{"compound": "one HCl molecule on free-standing graphene with a six-atom pore (one ring)", "system": "at the physisorption minimum", "method": "HSE06-D3(BJ) on r2SCAN+rVV10 geometries", "remark": "the molecule can also react with the sheet", "size of the largest atomic moment that opposes the main one (in its PAW sphere) [μB]": 0.58, "size of the largest atomic moment (in its PAW sphere) [μB]": 0.58}